First-principles data

compound & theory & remark & result \\
\hline
reaction MoHCp2* → MoH(Cp)* + (Cp)* on Si-terminated tetragonal MoSi2(112) & harmonic transition-state theory on r²SCAN+rVV10//rev-vdW-DF2 & the same calculation in rev-vdW-DF2 missed its lab check on barriers; the surface itself rearranges & log₁₀(k_−1/s⁻¹), reverse step, per site with θ = 1 for each reacting adsorbate, T = 300 °C -8.7 \\
the reaction WBr3* → WBr2* + Br* on W(110) & harmonic transition-state theory on optB88-vdW//rev-vdW-DF2 & the same calculation in rev-vdW-DF2 missed its lab check on barriers; no saddle, as the path falls straight to the products; a reactant or product has no intact minimum; further bonds break past the saddle & log₁₀(k_−1/s⁻¹), reverse step, per site with θ = 1 for each reacting adsorbate, T = 300 °C 1.5 \\
reaction Co(Cp)* + H* → Co* + CpH* on Al/Co-terminated CoAl(110) & harmonic transition-state theory on RPBE//rev-vdW-DF2 & may include the slab's own magnetism; the program warned about an electronic state; the saddle is only one stage's, and another may be higher; the barrier may be too low, as DFT didn't follow the whole path; DFT didn't follow the whole path & log₁₀(k_−1/s⁻¹), reverse step, per site with θ = 1 for each reacting adsorbate, T = 300 °C 5.0 \\
AlClI$_{2}$* → AlI$_{2}$* + Cl* on Al/Ni-terminated NiAl(110) & harmonic transition-state theory on optB88-vdW//rev-vdW-DF2 & the same calculation in rev-vdW-DF2 missed its lab check on barriers & log₁₀(k_−1/s⁻¹), reverse step, per site with θ = 1 for each reacting adsorbate, T = 300 °C 11.9; reactive sticking coefficient at 300 °C (log10) 0.0 \\